| compound | symmetry | system | functional | remark | result |
|---|---|---|---|---|---|
| 31-degree asymmetric grain boundary joining (-1 1 -5) and (2 -1 4) planes in TiSi2 with the C54 structure | - | cell setting with a < b < c | PBEsol + Landauer transport | the same calculation in r2SCAN missed its lab check on pure metals' clean boundaries | RA 2.08 fΩ m²; average reflection probability R for electrons incident from the (-1 1 -5) grain 53.7 %; average reflection probability R for electrons incident from the (2 -1 4) grain 56.4 %; Landauer conductance per unit cross-sectional area 0.2644 ×10¹⁵ S/m² |
| β-Si3N4(0001) surface with 6.0 NH2 and 6.0 NH groups per nm² | - | surface N atom (bonded to 2 H and Si, and to Ga of the adsorbate; donating an H bond to N; level with the adsorbate-free surface's top heavy atom) beside intact adsorbed GaEt3, 0.67 nm⁻² coverage | r2SCAN+rVV10 | - | bonded N–H distance 1.02 Å; bonded N–Si distance 1.77 Å; N(surface)-Ga(adsorbate) bond distance 2.14 Å; H···N distance as donor D in D–H···N 2.06 Å |
| HCHO adsorbed on α-cristobalite SiO2(101) with 2.4 × 10¹⁴ OSiMe3 and 2.4 × 10¹⁴ OH per cm² | - | molecularly adsorbed at 0.61 per nm² | rev-vdW-DF2//r2SCAN+rVV10 | not checked against measurements; distant slab atoms move, so it may depend on the cell's size; one of several forms of this termination; at best metastable, as a reacted form is lower in r2SCAN+rVV10 | adsorption energy E_ads (negative = exothermic) -0.54 eV |
| polar orthorhombic (Pca21) Hf0.5Zr0.5O2 with S on 6.25% of the anion sites | - | σ = 0, Hf16Zr16O60S4 SQS (one configuration), monodomain, direction 1 = longest axis, direction 3 = +P defined from the fluorite structure | r²SCAN | not checked against measurements | elastic stiffness C44 53 GPa; elastic stiffness C55 81 GPa; elastic stiffness C66 123 GPa |
| the reaction CH3C(C)CO* → CH3CC* + CO* on Ru(0001) | - | - | harmonic transition-state theory on rev-vdW-DF2 | this method missed its lab check on barriers | decadic logarithm of the forward rate coefficient in s⁻¹ at 200 °C 5.6; decadic logarithm of the forward rate coefficient in s⁻¹ at 300 °C 7.1; decadic logarithm of the forward rate coefficient in s⁻¹ at 400 °C 8.1; log10 of the reverse rate constant in s⁻¹ at 300 °C, per site at unit coverages 0.8 |
| LaRh2Ge2 | I4/mmm | r2SCAN-relaxed structure | GGA-PBEsol | - | ρλ along the a axis at constant λ 22.2 ×10⁻¹⁶ Ω m²; ρ₀λ product along c (constant mean free path approximation) 10.5 ×10⁻¹⁶ Ω m²; ρ·λ (constant-MFP model, with ρ taken as 3/Tr σ) 16.2 ×10⁻¹⁶ Ω m² |
| H2O adsorbed on the clean GaP(110) surface | - | molecularly adsorbed at 0.80 per nm² | RPBE-D3//r2SCAN+rVV10 | the same calculation in r2SCAN+rVV10 missed its lab check | adsorption energy E_ads (negative = exothermic) -0.83 eV |
| pair of neutral Se and Y atoms in vacuum | - | ΔE = E_pair − ΣE_atom, lowest electronic state identified | scalar-relativistic Hartree-Fock | not checked against measurements | interaction potential at an internuclear distance of 1.3 Å 54.07 eV; interaction potential at an internuclear distance of 1.4 Å 36.70 eV; interaction potential at an internuclear distance of 1.5 Å 25.00 eV; interaction potential at an internuclear distance of 1.6 Å 16.21 eV; interaction potential at an internuclear distance of 1.8 Å 5.303 eV; interaction potential at an internuclear distance of 2 Å -0.051 eV |
| VSi2 (vanadium disilicide) | P6_222 | complex of one Si atom on an V site and one V vacancy | r2SCAN + transition-state theory with r2SCAN vibrations | this method missed its lab check on diffusion in compounds; a lower path may exist; uses lower magnetic states in which it wasn't relaxed | log10 Dd ∥ c (defect diffusivity in cm²/s, T = 300 °C) -40.4 |
| amorphous phase of InGaZnO4 (270 K/ps quench) | - | O atom (bonded to 1 In, 1 Ga and 1 Zn at 1.83 to 2.18 Å), melt-quench model no. 3, without defects | r2SCAN with semicore states | such values missed their lab check; a learned potential made the glass | ¹⁷O QCC (C_Q) -4.37 MHz |
| Al-terminated Al3Ti(110) with an adlayer of CH3CH(CH3)O | - | surface cell area 1.4 nm² | optB88-vdW//rev-vdW-DF2 | not checked against measurements; the surface itself rearranges | adlayer formation energy per adsorbate at 5.7 nm⁻², from CH4(g), H2O(g) and H2(g) 0.83 eV |
| amorphous In-Ga-Zn oxide (In:Ga:Zn = 1:1:2) | - | O atom (neighbours Ga at 1.81 Å (which has 4 O), Zn at 1.95 Å (4 O), In at 2.06 Å (4 O); 2.77 Å from the defect) at an O vacancy holding one H (charge 0; as H on metal; the missing O was bonded to 2 Ga and 1 Zn; nearest metals In at 1.9 Å, Zn at 2.2 Å, Ga at 2.7 Å, In at 3.0 Å and Ga at 3.1 Å) | r²SCAN | a learned potential made the glass; it may ionize in a larger cell; this form is never the stable one in HSE06 | site-projected s spin magnetisation (PAW sphere) 0.008 electrons; spin-up minus spin-down p occupancy of the atom's PAW sphere 0.069 electrons |